First-principles data

Calculations on Zn$_{Ti}$ in anatase (TiO$_2$) (net spin moment: 1 μB for charge -1, 0 μB for charge -2) with r²SCAN (remark: one charge is never the lowest (negative U)) yield a mass-weighted displacement ΔQ between the charge states (-1/-2) of 2.33 amu^½ Å and a largest displacement of an atom between the charge states (-1/-2) of 0.18 Å.